Computed values

At the RPBE on r2SCAN geometries level, Si interstitial migration in cubic tantalum metal [Im-3m, no. 229] (remark: not checked against measurements) shows a dissolution energy of Si at the rate-limiting saddle point (reference: bulk silicon) of 2.67 eV. According to PBEsol on r2SCAN geometries, W interstitial migration in hexagonal zirconium diboride [P6/mmm, no. 191] (remark: not checked against measurements; may not be converged with the cell's size; a lower path may be missing) has a dissolution energy of W at the rate-limiting saddle point (reference: bulk tungsten) of 14.94 eV. At the optB86b-vdW on r2SCAN geometries level, Ru interstitial migration in hexagonal titanium diboride [P6/mmm, no. 191] (remark: not checked against measurements; may not be converged with the cell's size) shows a dissolution energy of Ru at the rate-limiting saddle point (reference: bulk ruthenium) of 10.97 eV. According to optB86b-vdW on r2SCAN geometries, Ru migration by the interstitial mechanism in Nb [Im-3m] (remark: not checked against measurements) has a dissolution energy of Ru at the rate-limiting saddle point (reference: bulk ruthenium) of 2.76 eV. At the optB86b-vdW on r2SCAN geometries level, Al interstitial migration in tetragonal molybdenum disilicide [I4/mmm, no. 139] (remark: not checked against measurements; may not be converged with the cell's size) shows a dissolution energy of Al at the rate-limiting saddle point (reference: bulk aluminum) of 5.70 eV. According to RPBE on r2SCAN geometries, Mo migration by the interstitial mechanism in WSi2 [I4/mmm] (remark: not checked against measurements; may not be converged with the cell's size) has a dissolution energy of Mo at the rate-limiting saddle point (reference: bulk molybdenum) of 9.02 eV. At the RPBE on r2SCAN geometries level, Cu interstitial migration in hexagonal zirconium [P6_3/mmc, no. 194] (remark: not checked against measurements; a lower path may be missing) shows a dissolution energy of Cu at the rate-limiting saddle point (reference: bulk copper) of 1.84 eV. At the PBEsol on r2SCAN geometries level, Ru migration by the interstitial mechanism in HfB2 [P6/mmm] (remark: not checked against measurements; may not be converged with the cell's size) shows a dissolution energy of Ru at the rate-limiting saddle point (reference: bulk ruthenium) of 12.18 eV.